DFT results

With r2SCAN's bands fitted to HSE06's (with spin-orbit coupling), we obtain for LiBC (lithium borocarbide) (P6$_3$/mmc, hexagonal) an E$_g$ used (HSE06+SOC) of 1.58 eV. With r2SCAN's bands fitted to HSE06's (with spin-orbit coupling), we obtain for ordered Hg$_{0.5}$Cd$_{0.5}$S (Pna2$_1$, orthorhombic) an E$_g$ used (HSE06+SOC) of 1.29 eV. Calculations on CaMgZnAs$_2$ (P3m1, trigonal) (temperature: 900, bands: hse06, carriers: electrons, doping: 19) with r2SCAN's bands fitted to HSE06's (with spin-orbit coupling) yield an E$_g$ used (HSE06+SOC) of 1.50 eV. With r2SCAN's bands fitted to HSE06's (with spin-orbit coupling), we obtain for Ca2Bi2Se5 (P-3m1) an E$_g$ used (HSE06+SOC) of 1.15 eV. With r2SCAN's bands fitted to HSE06's (with spin-orbit coupling), we obtain for wurtzite-stannite Cu$_2$MgSiS$_4$ an E$_g$ used (HSE06+SOC) of 3.08 eV. With r2SCAN's bands fitted to HSE06's (with spin-orbit coupling), we obtain for Cu2InGaTe4 (I-4) an E$_g$ used (HSE06+SOC) of 0.99 eV. With r2SCAN's bands fitted to HSE06's (with spin-orbit coupling), we obtain for TiGeO$_4$ (Cmmm, orthorhombic) an E$_g$ used (HSE06+SOC) of 2.90 eV. With r2SCAN's bands fitted to HSE06's (with spin-orbit coupling), we obtain for InAlO3 (P63/mmc) an E$_g$ used (HSE06+SOC) of 4.11 eV. Calculations on ordered ZnSe$_{0.25}$S$_{0.75}$ (Pmm2, orthorhombic) (temperature: 600, bands: hse06, carriers: holes, doping: 19) with r2SCAN's bands fitted to HSE06's (with spin-orbit coupling) yield an E$_g$ used (HSE06+SOC) of 2.97 eV. Calculations on pyrite-type MgSe2 (Pa-3) (temperature: 600, bands: hse06, carriers: holes, doping: 19) with r2SCAN's bands fitted to HSE06's (with spin-orbit coupling) yield an E$_g$ used (HSE06+SOC) of 2.62 eV. With r2SCAN's bands fitted to HSE06's (with spin-orbit coupling), we obtain for Al$_4$GeSb$_2$Te (I$\bar{4}$2m, tetragonal) an E$_g$ used (HSE06+SOC) of 1.39 eV. With r2SCAN's bands fitted to HSE06's (with spin-orbit coupling), we obtain for BiInO$_3$ (bismuth indate) (Pna2$_1$, orthorhombic) an E$_g$ used (HSE06+SOC) of 3.83 eV.